Calculated properties

underdense amorphous InGaZnO₄ of density 4.75 g/cm³, Zn atom (neighbours O at 1.89, 1.91, 1.96 and 2.16 Å; nearest metal In at 3.10 Å; 4.48 Å from the defect) at interstitial H (charge 0; as H on metal; nearest metals Zn at 1.7 Å, In at 2.6 Å, In at 2.8 Å, In at 3.0 Å and Ga at 3.2 Å); DFT (r2SCAN) (remark: a learned potential made the glass; the structure isn't a minimum in HSE06; this form is never the stable one in HSE06); net s spin on the atom (in its PAW sphere): 0.000 electrons; net p spin on the atom (in its PAW sphere): 0.003 electrons; net d spin on the atom (in its PAW sphere): 0.005 electrons
(101) face of α-cristobalite (SiO₂) bearing 4.9 silicon–hydrogen bonds per square nanometer, reaction Si-H* + MoOCl4 → Si-Cl* + MoHOCl3, 1.63 nm² cell; r2SCAN+rVV10; Si-Cl distance at the transition state (a bond that the reaction forms): 2.50 Å; Mo-H distance at the transition state (a bond that the reaction forms): 1.85 Å; Si-H distance at the transition state (a bond that the reaction breaks): 1.61 Å; Mo-Cl distance at the transition state (a bond that the reaction breaks): 2.58 Å; lower bound on the transition state's imaginary frequency: 96 cm-1; zero-point correction to the transition-state energy (relative to the separated reactants): -0.01 eV